Simulation summary

| Compound | Symmetry | Theory | Result |
|---|---|---|---|
| Be2Cd3Se5 | R3m | MACE-MPA-0 (machine-learned potential) | shear modulus (Hill average) 17.20 GPa; Young's modulus (Hill average) 46.54 GPa; elastic constant C11 74.05 GPa; elastic constant C12 39.50 GPa; elastic constant C13 34.36 GPa; elastic constant C33 115.5 GPa |
| Hf4CoAg | P4/mmm | r2SCAN+rVV10 | density of states within about 0.4 eV of the Fermi level 0.610 states/eV per atom; spin polarisation near the Fermi level -3.45 %; largest spin moment on one atom 1.380 μB |